{"formula": "AuAgF₇", "sg": "Pnma", "xc": "r²SCAN", "energy above hull [meV/atom]": 0.0, "cohesive energy [eV/atom]": 2.53, "density [g/cm³]": 5.21, "formation energy with spin-orbit coupling [eV/atom]": -1.177}
{"formula": "87R-SiC", "sg": "R3m", "experiment": "SiC (3C, F-43m): electronic permittivity = 6.52 (300 K); SiC (4H, P63mc): refractive index = 2.64 (at 600 nm); SiC (moissanite, P63mc): size of the birefringence = 0.043 (synthetic)", "xc": "r2SCAN shifted to the HSE06 gap", "refractive index at long wavelengths": 2.50, "electronic permittivity": 6.24, "refractive index at 589 nm": 2.57, "birefringence at long wavelengths": 0.034, "birefringence at 589 nm": 0.042, "Abbe number": 31}
{"formula": "TlAuCs", "sg": "P2₁/c", "xc": "r²SCAN", "electrons per atom (filled shells, Tl 6p)": 1.9, "band centre from the Fermi level (filled shells, Tl 6p) [eV]": -2.15}
{"formula": "CrInNa₂Se₄", "sg": "P2/m", "xc": "r²SCAN", "mean electron mass [m_e]": 0.84}